IrGe in Pnma, No. 62, (100) facet, 13.9 Å slab
functional: r2SCAN meta-GGA
density of states within about 0.2 eV of the Fermi energy: 0.507 states/eV per atom

Mg6AuGa in I4/mmm, (100) surface, 12.3 Å film
functional: HSE06 hybrid DFT
density of states within about 0.2 eV of the Fermi energy: 0.304 states/eV per atom

TiMnSe4 in C2/m, sheet, 2 layers
functional: vdW-DF
density of states within about 0.2 eV of the Fermi energy: 0.335 states/eV per atom
degree of spin polarisation around E_F: 17.83 %
maximum atom-resolved spin moment: 2.935 μB

Hf2CrIn in P4/mmm, No. 123, (110) facet, 4.6 Å slab
functional: DFT (PBEsol)
remark: doubtful
density of states within about 0.2 eV of the Fermi energy: 1.003 states/eV per atom

MgZrNi2 in Fm-3m, No. 225, (110) facet, 6.6 Å slab
functional: BEEF-vdW
density of states within about 0.2 eV of the Fermi energy: 0.751 states/eV per atom

SrAg4Ge2 in Cmmm, No. 65, (100) facet, 4.4 Å slab
functional: DFT (PBEsol)
density of states within about 0.2 eV of the Fermi energy: 0.415 states/eV per atom

Hf5Ru4In in P4/mmm, (110) surface, 4.5 Å film
functional: DFT (PBEsol)
remark: doubtful
density of states within about 0.2 eV of the Fermi energy: 0.723 states/eV per atom

Ni3Sb2As2 in P2_1/c, No. 14, (010) facet, 9.5 Å slab
functional: r2SCAN meta-GGA
density of states within about 0.2 eV of the Fermi energy: 0.543 states/eV per atom

SrIrCoB2 in I-4m2, No. 119, (100) facet, 3.7 Å slab
functional: DFT-LDA
remark: doubtful
density of states within about 0.2 eV of the Fermi energy: 0.564 states/eV per atom

Pd2AuCu3 in P4/mmm, No. 123, (110) facet, 8.6 Å slab
functional: SOGGA
density of states within about 0.2 eV of the Fermi energy: 0.329 states/eV per atom

TiV2Mo in Fm-3m, (110) surface, 8.6 Å film
functional: r2SCAN meta-GGA
density of states within about 0.2 eV of the Fermi energy: 1.603 states/eV per atom

MnFePtNi3 in P4mm, No. 99, (110) facet, 7.4 Å slab
functional: r2SCAN meta-GGA
density of states within about 0.2 eV of the Fermi energy: 0.823 states/eV per atom
degree of spin polarisation around E_F: -53.38 %
maximum atom-resolved spin moment: 4.069 μB